Computed values

Calculations on EuZn2Si2O7 (Cmcm) with r²SCAN yield a plasma frequency of 0.42 eV, a rms Fermi velocity of 1.27 ×10⁵ m/s, a resistivity times mean free path of 669 ×10⁻¹⁶ Ω m², a lowest plasma frequency of 0.41 eV, a highest plasma frequency of 0.42 eV and a resistivity times mean free path along best axis of 588 ×10⁻¹⁶ Ω m². Calculations on orthorhombic BiSnTi (Fddd) with r²SCAN yield a plasma frequency of 3.14 eV, a rms Fermi velocity of 4.36 ×10⁵ m/s, a resistivity times mean free path of 23.7 ×10⁻¹⁶ Ω m², a lowest plasma frequency of 2.72 eV, a highest plasma frequency of 3.35 eV and a resistivity times mean free path along best axis of 20.7 ×10⁻¹⁶ Ω m². Calculations on hexagonal ordered SnTa0.5Nb0.5S2 (P-6m2) with r²SCAN yield a plasma frequency of 4.18 eV, a rms Fermi velocity of 7.75 ×10⁵ m/s, a resistivity times mean free path of 25.7 ×10⁻¹⁶ Ω m², a lowest plasma frequency of 1.42 eV, a highest plasma frequency of 5.02 eV and a resistivity times mean free path along best axis of 18.5 ×10⁻¹⁶ Ω m². Calculations on triclinic Cu2NiPSe4 (P1) with r²SCAN yield a plasma frequency of 0.69 eV, a rms Fermi velocity of 1.89 ×10⁵ m/s, a resistivity times mean free path of 223 ×10⁻¹⁶ Ω m², a lowest plasma frequency of 0.44 eV, a highest plasma frequency of 0.89 eV and a resistivity times mean free path along best axis of 142 ×10⁻¹⁶ Ω m². With r²SCAN, we obtain for hexagonal Mg3Pt (P63cm) a plasma frequency of 4.73 eV, a rms Fermi velocity of 6.11 ×10⁵ m/s, a resistivity times mean free path of 14.6 ×10⁻¹⁶ Ω m², a lowest plasma frequency of 4.65 eV, a highest plasma frequency of 4.77 eV and a resistivity times mean free path along best axis of 14.0 ×10⁻¹⁶ Ω m². With r²SCAN, we obtain for Mg5TiPt6 (Immm) a plasma frequency of 4.75 eV, a rms Fermi velocity of 6.95 ×10⁵ m/s, a resistivity times mean free path of 15.9 ×10⁻¹⁶ Ω m², a lowest plasma frequency of 2.81 eV, a highest plasma frequency of 6.73 eV and a resistivity times mean free path along best axis of 8.18 ×10⁻¹⁶ Ω m². With r2SCAN+rVV10, we obtain for orthorhombic Ca4Ru (Ibam) a plasma frequency of 3.64 eV, a rms Fermi velocity of 4.72 ×10⁵ m/s, a resistivity times mean free path of 18.4 ×10⁻¹⁶ Ω m², a lowest plasma frequency of 3.43 eV, a highest plasma frequency of 3.98 eV and a resistivity times mean free path along best axis of 15.8 ×10⁻¹⁶ Ω m². With r²SCAN, we obtain for monoclinic CN3Ti4 (P2/c) a plasma frequency of 5.06 eV, a rms Fermi velocity of 5.55 ×10⁵ m/s, a resistivity times mean free path of 11.3 ×10⁻¹⁶ Ω m², a lowest plasma frequency of 3.24 eV, a highest plasma frequency of 5.90 eV and a resistivity times mean free path along best axis of 8.54 ×10⁻¹⁶ Ω m². With r²SCAN, we obtain for tetragonal Au5Sc3 (P4/mmm) a plasma frequency of 4.18 eV, a rms Fermi velocity of 5.28 ×10⁵ m/s, a resistivity times mean free path of 15.5 ×10⁻¹⁶ Ω m², a lowest plasma frequency of 3.75 eV, a highest plasma frequency of 4.37 eV and a resistivity times mean free path along best axis of 14.5 ×10⁻¹⁶ Ω m². With r²SCAN, we obtain for tetragonal Ag3Ba2Ga4Mg (P-4m2) a plasma frequency of 4.21 eV, a rms Fermi velocity of 5.17 ×10⁵ m/s, a resistivity times mean free path of 15.5 ×10⁻¹⁶ Ω m², a lowest plasma frequency of 3.07 eV, a highest plasma frequency of 4.68 eV and a resistivity times mean free path along best axis of 12.1 ×10⁻¹⁶ Ω m². With r²SCAN, we obtain for orthorhombic ordered Hf0.5Ti1.5Ni (Cmcm) a plasma frequency of 2.42 eV, a rms Fermi velocity of 2.02 ×10⁵ m/s, a resistivity times mean free path of 19.0 ×10⁻¹⁶ Ω m², a lowest plasma frequency of 2.18 eV, a highest plasma frequency of 2.56 eV and a resistivity times mean free path along best axis of 17.1 ×10⁻¹⁶ Ω m². Calculations on hexagonal GaMn3Ti2 (P63/mmc) with r²SCAN yield a plasma frequency of 1.80 eV, a rms Fermi velocity of 1.46 ×10⁵ m/s, a resistivity times mean free path of 25.3 ×10⁻¹⁶ Ω m², a lowest plasma frequency of 1.57 eV, a highest plasma frequency of 1.90 eV and a resistivity times mean free path along best axis of 23.5 ×10⁻¹⁶ Ω m². Calculations on Pt3Au5 (P2/m) with r²SCAN yield a plasma frequency of 6.72 eV, a rms Fermi velocity of 8.60 ×10⁵ m/s, a resistivity times mean free path of 9.70 ×10⁻¹⁶ Ω m², a lowest plasma frequency of 6.36 eV, a highest plasma frequency of 7.11 eV and a resistivity times mean free path along best axis of 8.09 ×10⁻¹⁶ Ω m². Calculations on hexagonal Ge2PdSn3Sr3 (P-62m) with r²SCAN yield a plasma frequency of 3.87 eV, a rms Fermi velocity of 6.43 ×10⁵ m/s, a resistivity times mean free path of 22.7 ×10⁻¹⁶ Ω m², a lowest plasma frequency of 3.33 eV, a highest plasma frequency of 4.12 eV and a resistivity times mean free path along best axis of 20.6 ×10⁻¹⁶ Ω m². With r²SCAN, we obtain for orthorhombic AgMnSe4Sn (Imma) a plasma frequency of 1.61 eV, a rms Fermi velocity of 2.69 ×10⁵ m/s, a resistivity times mean free path of 56.6 ×10⁻¹⁶ Ω m², a lowest plasma frequency of 1.46 eV, a highest plasma frequency of 1.73 eV and a resistivity times mean free path along best axis of 46.0 ×10⁻¹⁶ Ω m². With r²SCAN, we obtain for SrPt2In2 (P21/m) a plasma frequency of 4.51 eV, a rms Fermi velocity of 6.37 ×10⁵ m/s, a resistivity times mean free path of 16.0 ×10⁻¹⁶ Ω m², a lowest plasma frequency of 3.22 eV, a highest plasma frequency of 5.30 eV and a resistivity times mean free path along best axis of 11.5 ×10⁻¹⁶ Ω m². Calculations on hexagonal CoIn3Mg3Pd2 (P-62m) with r²SCAN yield a plasma frequency of 3.54 eV, a rms Fermi velocity of 5.08 ×10⁵ m/s, a resistivity times mean free path of 22.1 ×10⁻¹⁶ Ω m², a lowest plasma frequency of 3.46 eV, a highest plasma frequency of 3.70 eV and a resistivity times mean free path along best axis of 19.4 ×10⁻¹⁶ Ω m². With r²SCAN, we obtain for Co4BP3 (Pm) a plasma frequency of 3.60 eV, a rms Fermi velocity of 5.38 ×10⁵ m/s, a resistivity times mean free path of 20.8 ×10⁻¹⁶ Ω m², a lowest plasma frequency of 2.62 eV, a highest plasma frequency of 4.70 eV and a resistivity times mean free path along best axis of 11.9 ×10⁻¹⁶ Ω m². Calculations on Ti3IrPd2 (P4/mmm) with r²SCAN yield a plasma frequency of 4.34 eV, a rms Fermi velocity of 3.48 ×10⁵ m/s, a resistivity times mean free path of 9.54 ×10⁻¹⁶ Ω m², a lowest plasma frequency of 3.74 eV, a highest plasma frequency of 4.60 eV and a resistivity times mean free path along best axis of 8.55 ×10⁻¹⁶ Ω m². Calculations on Mg2CuZn (P4/mmm) with r²SCAN yield a plasma frequency of 7.97 eV, a rms Fermi velocity of 12.1 ×10⁵ m/s, a resistivity times mean free path of 9.81 ×10⁻¹⁶ Ω m², a lowest plasma frequency of 7.92 eV, a highest plasma frequency of 8.08 eV and a resistivity times mean free path along best axis of 9.80 ×10⁻¹⁶ Ω m². Calculations on Pr2Ru3Ge5 (Ibam) with r²SCAN yield a plasma frequency of 1.41 eV, a rms Fermi velocity of 3.26 ×10⁵ m/s, a resistivity times mean free path of 87.7 ×10⁻¹⁶ Ω m², a lowest plasma frequency of 0.94 eV, a highest plasma frequency of 1.83 eV and a resistivity times mean free path along best axis of 59.1 ×10⁻¹⁶ Ω m². With r²SCAN, we obtain for tetragonal GeNbTi2 (P4/mmm) a plasma frequency of 4.17 eV, a rms Fermi velocity of 3.72 ×10⁵ m/s, a resistivity times mean free path of 11.2 ×10⁻¹⁶ Ω m², a lowest plasma frequency of 3.56 eV, a highest plasma frequency of 4.45 eV and a resistivity times mean free path along best axis of 9.83 ×10⁻¹⁶ Ω m². With r²SCAN, we obtain for La3Rh4Ge2 (C2/m) a plasma frequency of 2.89 eV, a rms Fermi velocity of 3.82 ×10⁵ m/s, a resistivity times mean free path of 23.5 ×10⁻¹⁶ Ω m², a lowest plasma frequency of 1.99 eV, a highest plasma frequency of 3.39 eV and a resistivity times mean free path along best axis of 17.4 ×10⁻¹⁶ Ω m². Calculations on tetragonal Ga10La2Pd (I4/mmm) with r²SCAN yield a plasma frequency of 3.36 eV, a rms Fermi velocity of 5.74 ×10⁵ m/s, a resistivity times mean free path of 28.2 ×10⁻¹⁶ Ω m², a lowest plasma frequency of 2.30 eV, a highest plasma frequency of 3.78 eV and a resistivity times mean free path along best axis of 23.3 ×10⁻¹⁶ Ω m². Calculations on hexagonal AuGa3Ge2In3 (P-62m) with r²SCAN yield a plasma frequency of 6.13 eV, a rms Fermi velocity of 9.27 ×10⁵ m/s, a resistivity times mean free path of 13.1 ×10⁻¹⁶ Ω m², a lowest plasma frequency of 5.90 eV, a highest plasma frequency of 6.57 eV and a resistivity times mean free path along best axis of 11.7 ×10⁻¹⁶ Ω m². With r²SCAN, we obtain for orthorhombic La4N2Pt (Cmcm) a plasma frequency of 2.76 eV, a rms Fermi velocity of 3.11 ×10⁵ m/s, a resistivity times mean free path of 21.5 ×10⁻¹⁶ Ω m², a lowest plasma frequency of 2.36 eV, a highest plasma frequency of 3.34 eV and a resistivity times mean free path along best axis of 15.9 ×10⁻¹⁶ Ω m². With r²SCAN, we obtain for monoclinic Pt2Si4Sr3 (C2/m) a plasma frequency of 3.84 eV, a rms Fermi velocity of 7.17 ×10⁵ m/s, a resistivity times mean free path of 26.1 ×10⁻¹⁶ Ω m², a lowest plasma frequency of 0.89 eV, a highest plasma frequency of 5.49 eV and a resistivity times mean free path along best axis of 13.3 ×10⁻¹⁶ Ω m². With r²SCAN, we obtain for hexagonal BIrY (P-6m2) a plasma frequency of 5.63 eV, a rms Fermi velocity of 5.17 ×10⁵ m/s, a resistivity times mean free path of 8.94 ×10⁻¹⁶ Ω m², a lowest plasma frequency of 4.13 eV, a highest plasma frequency of 6.25 eV and a resistivity times mean free path along best axis of 7.97 ×10⁻¹⁶ Ω m². With r²SCAN, we obtain for Ti4V3Mo4 (C2/m) a plasma frequency of 3.21 eV, a rms Fermi velocity of 2.56 ×10⁵ m/s, a resistivity times mean free path of 13.6 ×10⁻¹⁶ Ω m², a lowest plasma frequency of 2.17 eV, a highest plasma frequency of 4.25 eV and a resistivity times mean free path along best axis of 8.19 ×10⁻¹⁶ Ω m². Calculations on Pd3CuAl (Cmcm) with r²SCAN yield a plasma frequency of 5.65 eV, a rms Fermi velocity of 7.73 ×10⁵ m/s, a resistivity times mean free path of 12.7 ×10⁻¹⁶ Ω m², a lowest plasma frequency of 5.35 eV, a highest plasma frequency of 5.94 eV and a resistivity times mean free path along best axis of 12.0 ×10⁻¹⁶ Ω m². With r²SCAN, we obtain for rhombohedral Fe3S2Sn2 (R-3m) a plasma frequency of 3.95 eV, a rms Fermi velocity of 4.81 ×10⁵ m/s, a resistivity times mean free path of 19.4 ×10⁻¹⁶ Ω m², a lowest plasma frequency of 3.64 eV, a highest plasma frequency of 4.10 eV and a resistivity times mean free path along best axis of 17.4 ×10⁻¹⁶ Ω m². With r²SCAN, we obtain for monoclinic Ag2Ga8Pd3 (P2/m) a plasma frequency of 5.14 eV, a rms Fermi velocity of 7.61 ×10⁵ m/s, a resistivity times mean free path of 15.1 ×10⁻¹⁶ Ω m², a lowest plasma frequency of 4.47 eV, a highest plasma frequency of 5.88 eV and a resistivity times mean free path along best axis of 12.1 ×10⁻¹⁶ Ω m².